compound	symmetry	functional	result
orthorhombic TiMo	No. 65	GGA-PBE	unit-cell edge length a 3.176 Å; b lattice parameter 4.674 Å; lattice parameter c 4.300 Å; calculated density 7.483 g/cm³; mean NN distance 2.673 Å; closest interatomic contact involving molybdenum 2.673 Å
tetragonal Mg2CdZnO4	No. 99	GGA-PBE	unit-cell edge length a 3.129 Å; lattice parameter c 9.014 Å; calculated density 5.463 g/cm³; mean NN distance 2.106 Å